First-principles data

monoclinic BaAu4 [C2/m] | DFT-r2SCAN | mean Bader charge (Ba): 1.44 e | mean Bader charge (Au): -0.36 e
monoclinic Rb3Ce2InSe6 [C2/m] | r2SCAN+rVV10 | mean Bader charge (Rb): 0.79 e | mean Bader charge (Ce): 1.82 e | mean Bader charge (In): 1.27 e | mean Bader charge (Se): -1.21 e
orthorhombic GeOSe [I2_12_12_1] | DFT-r2SCAN | mean Bader charge (Ge): 1.78 e | mean Bader charge (O): -1.25 e | mean Bader charge (Se): -0.52 e
Mg2Al7 [P-31m] | DFT-r2SCAN | mean Bader charge (Mg): 1.50 e | mean Bader charge (Al): -0.43 e
Sc2ZrGaC [P4/mmm] | DFT-r2SCAN | mean Bader charge (Sc): 1.52 e | mean Bader charge (Zr): 1.41 e | mean Bader charge (Ga): -2.08 e | mean Bader charge (C): -2.38 e
orthorhombic Ba2BeAs2 [Ibam] | r2SCAN+rVV10 | mean Bader charge (Ba): 1.29 e | mean Bader charge (Be): 1.47 e | mean Bader charge (As): -2.03 e
monoclinic Hf2NiSn [P2_1/m] | DFT-r2SCAN | mean Bader charge (Hf): 1.45 e | mean Bader charge (Ni): -1.67 e | mean Bader charge (Sn): -1.24 e
orthorhombic SrNiCuAl5 [Imm2] | DFT-r2SCAN | mean Bader charge (Sr): 1.33 e | mean Bader charge (Ni): -3.50 e | mean Bader charge (Cu): -2.90 e | mean Bader charge (Al): 1.01 e
orthorhombic Sr4In3Ge [Pmm2] | DFT-r2SCAN | mean Bader charge (Sr): 1.33 e | mean Bader charge (In): -1.23 e | mean Bader charge (Ge): -1.63 e
hexagonal Y2Cu3Ga6 [P-62m] | DFT-r2SCAN | mean Bader charge (Y): 1.72 e | mean Bader charge (Cu): -0.75 e | mean Bader charge (Ga): -0.20 e
Bi2MoO6 [Pca21] | DFT-r2SCAN | mean Bader charge (Bi): 2.01 e | mean Bader charge (Mo): 2.81 e | mean Bader charge (O): -1.14 e
Re6P13 [R-3] | DFT-r2SCAN | mean Bader charge (Re): 0.58 e | mean Bader charge (P): -0.27 e